DFT results

PET-OMAD-S (machine-learned potential) predicts that monoclinic Sc5GeSe2S3 (C2/m, #12) has a bulk modulus of 73 GPa. GGA-PBEsol predicts that monoclinic MgAs4 (P21/c, #14) has a bulk modulus of 49 GPa. MACE-MPA-0 (machine-learned potential) predicts that Ga4Al6P5Sb5 (Cm) has a bulk modulus of 64 GPa. MACE-MPA-0 (machine-learned potential) predicts that monoclinic Y2TiMnGa2B (Cm, #8) has a bulk modulus of 59 GPa. GGA-PBEsol gives monoclinic Lu3ScGe4 (Cm, #8) a bulk modulus of 94 GPa. GGA-PBEsol gives monoclinic K2RbAg3O6 (P2/m, #10) a bulk modulus of 50 GPa. PET-OMAD-S (machine-learned potential) predicts that trigonal Pb3P2Se6 (P-3, #147) has a bulk modulus of 34 GPa. GGA-PBEsol gives tetragonal La6AgGa (I4/mmm, #139) a bulk modulus of 37 GPa. WC gives Be3HgTe2S2 (Cmm2) a bulk modulus of 66 GPa. MEAM (force field) gives orthorhombic Mn5Fe (Cmmm, #65) a bulk modulus of 141 GPa. GGA-PBEsol predicts that tetragonal Ta2V (P4/mmm, #123) has a bulk modulus of 202 GPa. PET-OMat-S (machine-learned potential) gives monoclinic ordered BeZnTe0.5S1.5 (Cm, #8) a bulk modulus of 65 GPa.